Calculations on missing oxygen atom in a low-density amorphous InGaZnO₄ network of 5.24 g/cm³ (mean over sites) with DFT-HSE06 (remark: a learned potential made the glass; not checked against measurements; the RPA puts such levels lower in energy) yield a (2+/0) charge transition level below the CBM of 0.21 eV, a thermodynamic transition level ε(+2/0) measured downwards from the CBM, after any downhill hop in each charge state of 0.09 eV and a +2/0 transition level below the conduction band, with both charges kept at one site of 0.27 eV.